DFT results

PET-MAD-S 1.6 (machine-learned potential) predicts that Na2MgGeS4 (I-42m) has an elastic modulus C44 of 9.49 GPa, a Poisson's ratio from the Hill-averaged bulk and shear moduli of 0.307, a speed of sound (longitudinal, polycrystalline) of 4.434 km/s, a speed of sound (shear waves, polycrystal) of 2.341 km/s and a Debye temperature derived from elastic moduli of 284.2 K.
HSE12s predicts that Ta4Ru2NiAl9 (P4mm) has an average volume per atom of 15 Å³/atom.